W(CH2)(CH3)5 adsorbed on the Si-terminated (112) surface of tetragonal WSi2 by rev-vdW-DF2 (remark: this method missed its lab check; some starts fell apart, so it may be short-lived) => E_form (ref. W(s), CH4(g), H2(g)) 6.12 eV
GaN (space group P63mc), Ge on Ga's site at the threading mixed (a+c) dislocation, Burgers vector 1/3⟨11-23⟩, line along [0001], glide plane (1-100), lowest core structure found, one defect per 10.4 Å of line by r2SCAN (remark: this method missed its lab check in Si; may not be converged with the cell's size; the clean core glided as it trapped holes) => defect–dislocation binding energy at EF = EV + 0.5 eV, positive for attraction 0.69 eV, defect–dislocation binding energy at EF = EV + 1.99 eV, positive for attraction 0.89 eV
a-SiCN:H with 21 at.% H (modeled as Si46N32C26H28), reaction Si-C + HF → Si-F + H-C of one molecule with one Si-C bond, at one typical 1.88 Å bond of the attacked SiC4 unit, leaving-group C attached to 1 H and 3 Si, its other bonds at 92°, 113° and 137° to this one by r2SCAN+rVV10 (remark: not checked against measurements; the glass is a bond-switching model; this glass's gap and easiest reactions may be those of defects) => relative energy ΔE of the reactant complex (free gas + empty glass = 0) -0.14 eV
amorphous In-Ga-Zn oxide (In:Ga:Zn = 4:1:1), Ga atom (bonded to 5 O; 3.69 Å from the defect) at an O vacancy (charge +2; the missing O was bonded to 2 In and 2 Zn; nearest metals In at 2.0 Å, Zn at 2.4 Å, In at 2.7 Å, Zn at 2.8 Å and In at 3.4 Å) by HSE06 on r2SCAN geometries (remark: such values missed their lab check; a learned potential made the glass; includes a lasting rearrangement of the glass) => NQCC C_Q for Ga-71 19.7 MHz